{"compound": "CsTlCu2Cl4 (100)", "space_group": "I222, orthorhombic", "system": "t_film = 11.1 Å", "method": "r2SCAN+D3(BJ)-ATM", "ionization potential [eV]": 5.31}
{"compound": "AcScO3", "space_group": "R-3c, rhombohedral", "system": "neutral vacancy on the Ac sublattice, 40-atom simulation cell", "method": "r2SCAN+D3(BJ)-ATM", "net spin moment of the cell [μB]": 3, "largest spin moment on one atom [μB]": 0.225}
{"compound": "WIr2Rh", "space_group": "Amm2", "system": "neutral W-on-Rh antisite, 32-atom cell", "method": "r2SCAN+D3(BJ)-ATM", "density of states within about 0.4 eV of the Fermi level [states/eV per atom]": 0.551}
{"compound": "EuGa4 (100)", "space_group": "I4/mmm, tetragonal", "system": "t_film = 8.6 Å", "method": "r2SCAN", "work function [eV]": 3.98}
{"compound": "MgRh4In3", "space_group": "I4/mmm, tetragonal", "system": "Tl substituting for In (site 1 of 2), x_Tl = 16.7%", "method": "PBEsol", "density of states within about 0.4 eV of the Fermi level [states/eV per atom]": 0.277}
{"compound": "Ti2TaAlC2", "space_group": "P-3m1", "system": "N substituting for C (next to 3 Ta and 3 Ti), 1 in 16", "method": "PBEsol", "density of states within about 0.4 eV of the Fermi level [states/eV per atom]": 0.336}
{"compound": "LaRhIn2", "space_group": "Cmcm", "system": "(001) surface, 7.9 Å film", "method": "HSE06", "remark": "doubtful: it includes the strain energy of another functional's geometry", "surface energy [J/m²]": 1.21}
{"compound": "SrLaCoH6 (110)", "space_group": "F-43m, cubic", "system": "t_film = 10.3 Å", "method": "HISS", "remark": "doubtful: it includes the strain energy of another functional's geometry", "surface energy [J/m²]": 0.92}
{"compound": "HfMoO4", "space_group": "I41/amd", "system": "(110) surface, 7.0 Å film", "method": "PBEsol", "ionization potential [eV]": 3.63}
{"compound": "Sb4Se3Te3", "space_group": "Immm, orthorhombic", "method": "HLE17", "density of states within about 0.2 eV of the Fermi level [states/eV per atom]": 0.468}
{"compound": "ZnCdHgO3", "space_group": "C2/m", "method": "r2SCAN", "shear modulus (Hill average) [GPa]": 27.16, "Young's modulus (Hill average) [GPa]": 74.37, "highest zone-centre vibration of the computed cell [cm⁻¹]": 629.6, "Poisson's ratio (Hill average)": 0.369, "longitudinal speed of sound in a polycrystal [km/s]": 3.834, "transverse speed of sound in a polycrystal [km/s]": 1.745}
{"compound": "zircon-type EuCrO4 (100)", "system": "t_film = 7.3 Å", "method": "SevenNet-0 (machine-learned potential)", "surface energy [J/m²]": 0.29}
{"compound": "Zn2GeSiAs4", "space_group": "I-42m, tetragonal", "system": "Ga substituting for Si, sublattice concentration 1/4", "method": "HSE06", "remark": "doubtful: it includes the strain energy of another functional's geometry", "substitution energy [eV]": 0.00}
{"compound": "Al8PAs5Sb2", "space_group": "Cm", "system": "neutral Al vacancy (site 5 of 8), 32-atom cell, from the pure elements", "method": "PBEsol", "remark": "doubtful", "formation energy [eV]": 2.50}
{"compound": "A15 V3Au", "system": "Cd substituting for vanadium, sublattice concentration 1/24", "method": "r2SCAN", "substitution energy [eV]": 0.94}
{"compound": "ramsdellite-type TiO2 (100)", "system": "t_film = 18.8 Å", "method": "r2SCAN", "mean distance to the nearest neighbour [Å]": 1.866, "distance between the film's outermost nuclei [Å]": 18.37, "shortest distance between two atoms [Å]": 1.828}
{"compound": "SnGeTe2", "space_group": "Pmc21, orthorhombic", "system": "sheet, 1L nanosheet", "method": "r2SCAN+rVV10", "mean distance to the nearest neighbour [Å]": 2.794, "height between the outermost atoms [Å]": 2.928, "lattice constant a [Å]": 4.316, "lattice constant b [Å]": 4.631}
{"compound": "InGa7TeSe7", "space_group": "P3m1, trigonal", "system": "neutral vacancy on the Se sublattice (site 6 of 7), 48 atoms per supercell, pure elements as reference", "method": "LDA", "remark": "doubtful: it includes the strain energy of another functional's geometry", "formation energy [eV]": 3.33}
{"compound": "ScSiSe3", "system": "Ge substituting for Si in a sheet, sublattice concentration 1/8", "method": "LDA", "electron affinity [eV]": 5.12}
{"compound": "CsCdCl2Br", "space_group": "P4/mmm", "system": "neutral Cl vacancy, 40-atom cell", "method": "HSE06", "remark": "doubtful: the k-mesh, or the interpolation on it, may be too coarse", "calculated widest gap near the Fermi level [eV]": 2.493}
{"compound": "Rh3Pt (0001)", "space_group": "P63/mmc, hexagonal", "system": "t_film = 6.6 Å", "method": "WC", "density of states within about 0.2 eV of the Fermi level [states/eV per atom]": 1.906}
{"compound": "MgCd4S5 (11-20)", "space_group": "R3m, rhombohedral", "system": "t_film = 6.2 Å", "method": "HSE06", "ionization potential [eV]": 6.53}
{"compound": "MgZrSe2 (10-10)", "space_group": "P63/mmc, hexagonal", "system": "t_film = 9.6 Å", "method": "r2SCAN", "mean distance to the nearest neighbour [Å]": 2.673, "distance between the film's outermost nuclei [Å]": 8.763, "shortest distance between two atoms [Å]": 2.613}
{"compound": "HgP2 (11-20)", "space_group": "P63/mmc, hexagonal", "system": "t_film = 9.9 Å", "method": "PBEsol", "surface energy [J/m²]": 0.63}